DFT results

- neutral Tc atom interacting with a neutral La atom in vacuum, spin-polarized (unrestricted), lowest state found: scalar-relativistic Hartree-Fock (remark: unlike r2SCAN's) net number of unpaired spins (0.7 Å apart) 2, net number of unpaired spins (0.9 Å apart) 2, net number of unpaired spins (1.8 Å apart) 2
- Ir(111): cyclo[CCH₂CH₂CHCCHCH₂CH]* → cyclo[CCCH₂CH₂CCHCH₂CH]* + H*: harmonic transition-state theory on rev-vdW-DF2 (remark: this method missed its lab check on barriers) log10 of the forward rate constant in s⁻¹ (200 °C) 10.6, log10 of the forward rate constant in s⁻¹ (300 °C) 11.1, log10 of the forward rate constant in s⁻¹ (400 °C) 11.4, log10 of the backward rate constant in s⁻¹ (300 °C, per site at unit coverages) 7.5
- amorphous Si₃N₄ with surface densities of 4.3 NH₂ and 4.3 NH per nm², reaction RuO4 → RuO4* (in which the surface's Si-N bond parts) at a full inhibitor layer of pivalic acid (bound by tBuCOOH + NH2* → C5H9O2* + NH3; 3.4 per nm²), less one molecule per cell,, 10 Pa gas pressure, 1.16 nm² cell: transition-state theory on r2SCAN+rVV10 (remark: not checked against measurements; from a constrained structure, not a true saddle; its edge-sharing tetrahedra may be unusually reactive; one patch of a glass that a learned potential made; the final products' energy is unknown; the slab has a lower form; with estimated vibrations) log10 of the net rate per site in s⁻¹, ignoring competing reactions (150 °C) -69.5, log10 of the net rate per site in s⁻¹, ignoring competing reactions (250 °C) -56.1, log10 of the net rate per site in s⁻¹, ignoring competing reactions (350 °C) -46.9
- amorphous phase of In-Ga-Zn-O with 1:1:4 cation stoichiometry, O atom (bonded to 1 Ga and 3 Zn; 3.18 Å from the defect) at an O vacancy holding one H (charge -1; as H on metal; the missing O was bonded to 1 In and 3 Zn; nearest metals Ga at 1.5 Å, In at 1.8 Å, Zn at 2.5 Å, Zn at 2.6 Å and Zn at 3.3 Å): DFT-r2SCAN (remark: not checked against measurements; a learned potential made the glass; metals trap two of the electrons, and in HSE06 such forms are almost never as stable as charge +1; without the cell's charged background, about 0.2 eV higher per unit of positive charge; with the core hole its sign may differ) initial-state O 1s binding-energy shift (relative to its element's mean in the defect-free film) -0.29 eV, initial-state O 1s binding-energy shift (relative to the same atom without the defect) 0.01 eV
- the gas-phase dissociative ionization e⁻ + OsMe → Os⁺ + CH3 + 2 e⁻: ωB97M-V//ωB97X-D3(BJ) (remark: not checked against measurements) thermochemical threshold energy at 0 K 10.96 eV
- gaseous Zn(NMe2), name: (dimethylamido)zinc: ωB97M-V//ωB97X-D3(BJ) Zn 4s share of the extra electron's orbital in the relaxed anion 66 %, N 2p share of the extra electron's orbital in the relaxed anion 12 %, N 2s share of the extra electron's orbital in the relaxed anion 6 %, share of the extra electron's orbital in the relaxed anion that lies outside the free atoms' occupied shells 11 %, root-mean-square radius of the extra electron's orbital in the relaxed anion 2.1 Å
- reconstructed, F-bearing fluorinated monoclinic HfO₂(-111) after substitution of F for O (3.1 O sites per nm², 2 F per site), removal of one surface atom as HfF4(g), 1.31 nm² slab cell: HSE06//r2SCAN+rVV10 (remark: not checked against measurements; a rebuilt layer, which a real surface needn't reach; an upper bound) removal energy (at the easiest site found, with any ligands taken from the surface) 1.58 eV
- C (space group Fd-3m), interstitial C next to interstitial C, in its lowest form at each charge: DD-r2SCAN relaxation volume (charge 0) 19.1 Å³, slope of the formation energy with tensile biaxial strain in the (001) plane (charge 0, minimum over orientations) -1192 meV/%, slope of the formation energy with tensile biaxial strain in the (001) plane (charge 0, maximum over orientations) -646 meV/%, slope of the formation energy with tensile strain under uniaxial stress along [110] (charge 0, minimum over orientations) -646 meV/%, slope of the formation energy with tensile strain under uniaxial stress along [110] (charge 0, maximum over orientations) -149 meV/%
- Si vacancy on the Si/Ti-terminated (10-11) surface of Mn₅Si₃-type Ti₅Si₃, lowest-energy termination, no surface reconstruction: RPBE (remark: not checked against measurements; uses lower magnetic states in which it wasn't relaxed) effective formation energy (against the bulk, stoichiometric crystal at 300 °C) 0.33 eV
- aqueous [Pt(C6H5N3)(OH)(H2O)2]⁺, square planar, singlet, ligand bound by 1 ring N, protonated at ring N; ligand, in any protonation state: benzotriazole: B3LYP-D4/C-PCM with 12 explicit outer waters mean bond length from Pt to the ligand's ring N 1.985 Å, mean bond length from Pt to hydroxide 2.016 Å, mean bond length from Pt to water 2.072 Å, number of hydrogen bonds donated to the outer waters 5, number of hydrogen bonds accepted from the outer waters 4
- neutral H atom interacting with a neutral Ru atom in vacuum, spin-polarized (unrestricted), lowest state found: scalar-relativistic MP2 (remark: unlike r2SCAN's) net number of unpaired spins (0.25 Å apart) 1
- gaseous Ru(acac)2, name: bis(acetylacetonato)ruthenium: ωB97M-V//ωB97X-D3(BJ) Ru 4d share of the orbital emptied by vertical ionization 80 %, O 2p share of the orbital emptied by vertical ionization 12 %, root-mean-square radius of the orbital emptied by vertical ionization 1.3 Å
- the gas-phase dissociative ionization e⁻ + ScMe3 → ScMe2⁺ + CH3 + 2 e⁻: CCSD(T)//ωB97X-D3(BJ) (remark: not checked against measurements) thermochemical threshold energy at 0 K 9.11 eV
- wurtzite-structure AlN containing 4.17 at.% zinc and 4.17 at.% germanium relative to total cations, zero pressure, one Al₄₄Zn₂Ge₂N₄₈ SQS, single-domain state: DFT (LDA) (remark: not checked against measurements) piezoelectric constant e33 1.56 C/m², piezoelectric constant e31 -0.64 C/m², piezoelectric constant e15 -0.37 C/m², piezoelectric constant e31,f of a clamped film -1.11 C/m²
- CHNH(a) → CH(a) + NH(a) at the Si-terminated NbSi₂(10-12) surface: harmonic transition-state theory on optB88-vdW//rev-vdW-DF2 (remark: the same calculation in rev-vdW-DF2 missed its lab check on barriers) log10 of the forward rate constant in s⁻¹ (200 °C) 7.7, log10 of the forward rate constant in s⁻¹ (300 °C) 8.7, log10 of the forward rate constant in s⁻¹ (400 °C) 9.4
- solid Al2(C4H10NO)2(Me)4 (C4H10NO has SMILES CNCCC[O-]), molecular crystal, space group P21/c, 2 formula units per primitive cell: rev-vdW-DF2 mean Al-O bond length 1.917 Å, mean Al-C bond length 2.009 Å, mean Al-N bond length 2.201 Å, shortest intermolecular H-H contact 1.95 Å, shortest intermolecular C-H contact 2.63 Å, shortest intermolecular N-H contact 2.97 Å